Computed values

* Ta2NbO6 (space group P42/mnm): r²SCAN shifted to the HSE06 gap refractive index at 589 nm (E ⊥ c) 1.45, n_c(589 nm) 5.89
* Mg2(BO3)F (space group R-3c): r²SCAN shifted to the HSE06 gap refractive index at 589 nm (E ⊥ c) 1.41, n_c(589 nm) 1.36
* monoclinic PuCs2I4Cl2 (space group C2/m): r²SCAN+rVV10 shifted to the HSE06 gap refractive index n for 589 nm light polarised at 40° to the c axis 1.93, RI at 589 nm (vibration direction 48° from a) 2.04, refractive index along the b axis at 589 nm 2.57
* Sr3Fe2CmO8 (space group Amm2): r²SCAN+U shifted to the HSE06 gap refractive index for 589 nm light polarised parallel to the a-axis 1.07, refractive index along the b axis at 589 nm 1.04, n_c(589 nm) 2.42
* monoclinic PuCa2BaCl8 (space group P2/m): r²SCAN+rVV10 shifted to the HSE06 gap refractive index along the b axis at 589 nm 1.79, RI at 589 nm (vibration direction 35° from a) 1.79, refractive index n for 589 nm light polarised at 34° to the c axis 1.85
* tetragonal Cu2DyTbO2Se2 (space group P4mm): r²SCAN shifted to the HSE06 gap refractive index at 589 nm (E ⊥ c) 2.81, n_c(589 nm) 2.67
* CsCdPuSe3 (space group Cmcm): r²SCAN+rVV10 shifted to the HSE06 gap refractive index for 589 nm light polarised parallel to the a-axis 2.41, refractive index along the b axis at 589 nm 2.20, n_c(589 nm) 2.38
* orthorhombic C22H14Br2N2 (space group Pnc2): r²SCAN+rVV10 shifted to the HSE06 gap refractive index for 589 nm light polarised parallel to the a-axis 1.95, refractive index along the b axis at 589 nm 1.77, n_c(589 nm) 2.00